Simulation summary

Ir7Ni (Fm-3m), Pt substituting for Ni, 1 in 4 | DFT (PBEsol) | a: 7.618 Å | average distance from the dopant site to its 12 nearest neighbors: 2.721 Å | relative change in volume per atom: 0.649 %
Co3 In1 (No. 221) | DFT (PBEsol) | a: 3.689 Å | density ρ: 9.644 g/cc | ⟨d$_{NN}$⟩: 2.609 Å | mean bond length at the Co site for 12-fold coordination: 2.609 Å
Au3 Bi1 Pd12 (No. 123), point defect Ag$_{\mathrm{Pd}}$ (site 3 of 5), 1 of 24 replaced | r2SCAN meta-GGA | a: 4.022 Å | length of lattice vector c: 15.83 Å | average distance from the dopant site to its 12 nearest neighbors: 2.834 Å | relative change in volume per atom: 0.422 %
L21 MnCo$_{2}$Ge, point defect Pd$_{\mathrm{Ge}}$, 1 of 8 replaced | DFT (PBEsol) | a: 5.654 Å | average distance from the dopant site to its 8 nearest neighbors: 2.549 Å | relative change in volume per atom: 0.059 %
Bi1 Cu1 Sr1 (No. 129) | r2SCAN meta-GGA | a: 4.755 Å | length of lattice vector c: 7.234 Å
1T-TiTe$_{2}$, point defect Ga$_{\mathrm{Ti}}$, 1 of 9 replaced | r2SCAN+D3(BJ) | a: 3.810 Å | length of lattice vector c: 6.514 Å | average distance from the dopant site to its 6 nearest neighbors: 2.803 Å | relative change in volume per atom: 1.046 %
Co1 La6 Te2 (No. 157), point defect Y$_{\mathrm{La}}$ (13-fold site), 1 of 18 replaced | r2SCAN meta-GGA (remark: doubtful: the cells may differ in a second way, such as a distortion that only some of them made, so their differences needn't come from the stated change) | a: 8.814 Å | length of lattice vector c: 4.047 Å | average distance from the dopant site to its 13 nearest neighbors: 3.601 Å | relative change in volume per atom: -0.250 %
Rh4 Si2 Y1 (No. 136) | r2SCAN meta-GGA | a: 7.594 Å | length of lattice vector c: 3.733 Å
Mo1 Se3 Ta1 Te1, point defect Ga$_{\mathrm{Mo}}$ (next to 3 Se and 3 Te) in a sheet, 1 of 6 replaced | r2SCAN meta-GGA | a: 3.468 Å | unit cell dimension b: 11.96 Å | z$_{max}$ − z$_{min}$ of the atomic positions: 4.441 Å | relative change in area per atom: 1.037 %
Ni1 Pd2 Si8 Ti5 (No. 6) | r2SCAN meta-GGA | a: 6.344 Å | unit cell dimension b: 3.694 Å | length of lattice vector c: 9.820 Å | conventional unit-cell parameter β: 93.38 deg
C3 Ge8 Sn3 (No. 8) | DFT (PBEsol) | a: 6.603 Å | unit cell dimension b: 3.812 Å | length of lattice vector c: 22.29 Å
Al2 B2 Fe2 Pd1 (No. 65) | DFT (PBEsol) | a: 2.878 Å | unit cell dimension b: 17.90 Å | length of lattice vector c: 2.812 Å
CaMgCu (P21/c), Li substituting for Mg, 1 in 8 | r2SCAN meta-GGA | a: 6.506 Å | unit cell dimension b: 5.700 Å | length of lattice vector c: 7.941 Å | average distance from the dopant site to its 3 nearest neighbors: 2.801 Å | relative change in volume per atom: -0.397 %
Co8 Nb1 Ta3 (No. 115), point defect Zr$_{\mathrm{Ta}}$ (next to 12 Co and 4 Ta), 1 of 6 replaced | r2SCAN meta-GGA | a: 4.795 Å | length of lattice vector c: 6.787 Å | average distance from the dopant site to its 16 nearest neighbors: 2.866 Å | relative change in volume per atom: 1.051 %
Pd8AuIn2 (Immm) | r2SCAN meta-GGA | a: 4.240 Å | unit cell dimension b: 7.085 Å | length of lattice vector c: 12.13 Å | density ρ: 11.65 g/cc | ⟨d$_{NN}$⟩: 2.714 Å | shortest interatomic distance d$_{min}$: 2.682 Å
As1 S2 (No. 4), point defect Zn$_{\mathrm{As}}$ (site 3 of 4), 1 of 8 replaced | r2SCAN+D3(BJ) | a: 7.097 Å | unit cell dimension b: 10.16 Å | length of lattice vector c: 7.870 Å | average distance from the dopant site to its 3 nearest neighbors: 2.330 Å | relative change in volume per atom: 0.535 %
Cs1 I1 O3 (No. 31) | HSE06 hybrid DFT | a: 6.709 Å | unit cell dimension b: 4.722 Å | length of lattice vector c: 6.732 Å | density ρ: 4.794 g/cc | ⟨d$_{NN}$⟩: 2.091 Å | shortest interatomic distance d$_{min}$: 1.799 Å [measured: Cs1 I1 O3 (cubic, Pm-3m): density = 4.85 g/cm³]
FeIn2Se4 (I-4), Cu substituting for Fe, 1 in 5 | r2SCAN meta-GGA | a: 5.787 Å | length of lattice vector c: 11.51 Å | average distance from the dopant site to its 4 nearest neighbors: 2.431 Å | relative change in volume per atom: -0.796 %
Cu1 Pt7 (No. 225), point defect Ag$_{\mathrm{Pt}}$ (next to 12 Pt), 1 of 28 replaced | r2SCAN meta-GGA | a: 7.814 Å | average distance from the dopant site to its 12 nearest neighbors: 2.773 Å | relative change in volume per atom: 0.330 %
Ge1 O4 Ti1 (No. 47), point defect Ga$_{\mathrm{Ti}}$ (site 1 of 2), 1 of 8 replaced | r2SCAN meta-GGA | a: 2.902 Å | unit cell dimension b: 6.391 Å | length of lattice vector c: 6.394 Å | average distance from the dopant site to its 6 nearest neighbors: 1.952 Å | relative change in volume per atom: -0.061 %
L12 TiCo$_{3}$ | r2SCAN meta-GGA (remark: doubtful) | a: 3.586 Å | density ρ: 8.094 g/cc | ⟨d$_{NN}$⟩: 2.535 Å | mean bond length at the Co site for 12-fold coordination: 2.535 Å [measured: a = 3.613 Å (cubic)]
Pt1 Se6 V2 (No. 12) | r2SCAN+D3(BJ) | a: 13.03 Å | unit cell dimension b: 3.495 Å | length of lattice vector c: 8.422 Å
As1 Pd14 Zn1 (No. 38), point defect Rh$_{\mathrm{Pd}}$ (site 1 of 7), 1 of 28 replaced | r2SCAN meta-GGA | a: 8.943 Å | unit cell dimension b: 5.730 Å | length of lattice vector c: 9.278 Å | average distance from the dopant site to its 12 nearest neighbors: 2.786 Å | relative change in volume per atom: -0.351 %
Cs2 Sn1 Te4 Zn1 (No. 121), point defect Ge$_{\mathrm{Sn}}$, 1 of 4 replaced | r2SCAN meta-GGA | a: 9.212 Å | length of lattice vector c: 7.326 Å | average distance from the dopant site to its 4 nearest neighbors: 2.621 Å | relative change in volume per atom: -0.834 %
Fe4 Mn2 Ni3 Pt3 (No. 99) | DFT (PBEsol) | a: 2.655 Å | length of lattice vector c: 21.16 Å
Fe3 Mn3 Ni1 Pt1 (No. 99) | DFT (PBEsol) (remark: doubtful) | a: 3.541 Å | length of lattice vector c: 7.111 Å
As4 Be1 Sn2 Zn1 (No. 82) | HSE06 hybrid DFT | a: 5.732 Å | length of lattice vector c: 11.56 Å | density ρ: 5.345 g/cc | ⟨d$_{NN}$⟩: 2.390 Å | shortest interatomic distance d$_{min}$: 2.283 Å
Ba1 Hf1 S3 (No. 65) | r2SCAN meta-GGA | a: 6.917 Å | unit cell dimension b: 14.59 Å | length of lattice vector c: 4.962 Å
NaCuHf2Se5 (P21/m), Zn substituting for Cu, 1 in 4 | r2SCAN meta-GGA | a: 3.795 Å | unit cell dimension b: 16.33 Å | length of lattice vector c: 7.161 Å | average distance from the dopant site to its 4 nearest neighbors: 2.426 Å | relative change in volume per atom: 0.281 %
reidite (ZrSiO4) (I41/a), C substituting for O, 1 in 16 | HSE06 hybrid DFT | a: 4.767 Å | length of lattice vector c: 10.52 Å | d$_{avg}$ (doped site to nearest atom): 1.797 Å | relative change in volume per atom: 1.859 %
Au1 In2 Ti1 (No. 123), point defect Ga$_{\mathrm{In}}$, 1 of 16 replaced | r2SCAN meta-GGA | a: 4.308 Å | length of lattice vector c: 4.084 Å | average distance from the dopant site to its 12 nearest neighbors: 2.949 Å | relative change in volume per atom: -0.978 %
Ca8BiSb5 (I-4) | r2SCAN meta-GGA | a: 9.512 Å | length of lattice vector c: 9.477 Å